First-principles data

CdPbO3 (space group R-3, No. 148) by HSE06 hybrid DFT → calculated band gap Eg 1.17 eV